[rev-vdW-DF2] the reaction Mo(acac)3* → Mo(acac)2* + acac* on Mo(110) precovered with 11.4 Si per nm², 1.75 nm² cell, acac: acetylacetonate (remark: this method missed its lab check on clean surfaces' barriers; the barrier may be far too high, as the path may not begin at the reactant's lowest pose; the path may rise further; only an estimate, as no saddle converged): barrier height from the adsorbed reactant to the transition state = 1.23 eV, apparent activation energy relative to the gas-phase reactant = -0.43 eV
[r²SCAN+rVV10//rev-vdW-DF2] HCl* → Cl* + H* on Cl-precovered Rh(211) (5.6 Cl atoms/nm²), 1.07 nm² of surface per periodic cell (remark: the same calculation in rev-vdW-DF2 missed its lab check on clean surfaces' barriers; the slab's lower magnetic state isn't used): barrier height from the adsorbed reactant to the transition state = 0.11 eV, E_a,rev (from separately adsorbed products) = 0.78 eV